* MoNb6Ru(01-18) surface (space group R-3m, No. 166): r2SCAN+rVV10 work function 4.53 eV
* Ti2NbO6 (space group P-31m), (10-11) surface: DFT (r2SCAN) work function 4.24 eV
* LiSb3Zr2(1 1 0) surface (space group P-4m2, No. 115): r2SCAN+rVV10 work function 4.14 eV
* NiRu3(10-11) surface (space group P63/mmc, No. 194), without spin polarization: DFT (r2SCAN) work function 4.67 eV
* HfMoN2(1 1 0) surface (space group Pnma, No. 62): DFT (r2SCAN) work function 3.64 eV
* GdNi3(10-11) surface (space group R-3m, No. 166): DFT (r2SCAN) work function 3.06 eV
* hexagonal NW(0001) surface (space group P-6m2, No. 187): DFT-PBEsol work function 5.93 eV; vs experiment: NW (phase not stated): work function = 5 eV
* Ag2Si2Sr(1 1 2) surface (space group I4/mmm, No. 139): DFT (r2SCAN) work function 3.92 eV
* RuTi5(1 0 -1) surface (space group C2/m, No. 12): DFT (r2SCAN) work function 3.40 eV
* Ir4La3Mg7(4 0 -1) surface (space group C2/m, No. 12): DFT (r2SCAN) work function 2.81 eV
* Tb3Ni4Si4 (space group Immm), (103) surface, no spin: DFT (r2SCAN) work function 3.45 eV
* AlTaZn(1 0 0) surface (space group Cmcm, No. 63): DFT (r2SCAN) work function 4.53 eV
* GeSiTe3(10-12) surface (space group P-31m, No. 162): DFT (r2SCAN) work function 4.86 eV
* S5Sn6(2 2 -1) surface (space group C2/m, No. 12): r2SCAN+rVV10 work function 4.12 eV
* Al3NZr5(21-30) surface (space group P63/mcm, No. 193): DFT (r2SCAN) work function 4.46 eV
* Co3Ge2Mn(11-20) surface (space group P-3m1, No. 164): DFT (r2SCAN) work function 4.50 eV
* CdSnTb(11-28) surface (space group P63/mmc, No. 194): DFT (r2SCAN) work function 4.04 eV
* Hf9SeW4(11-20) surface (space group P63/mmc, No. 194): DFT (r2SCAN) work function 3.34 eV
* C3F2Nd6(0 0 1) surface (space group C2/m, No. 12): DFT (r2SCAN) work function 3.19 eV
* Ge2Te3(01-15) surface (space group R-3m, No. 166): r2SCAN+rVV10 work function 5.16 eV
* BaPd2Sb2(1 0 0) surface (space group P4/nmm, No. 129): DFT (r2SCAN) work function 3.83 eV
* Ge2Rh4Y(0 1 0) surface (space group Pnma, No. 62): DFT (r2SCAN) work function 4.17 eV
* Fe4Zn(12-35) surface (space group R-3m, No. 166): DFT (r2SCAN) work function 4.10 eV
* Ge2Sc(0 2 1) surface (space group Cmcm, No. 63): DFT (r2SCAN) work function 4.70 eV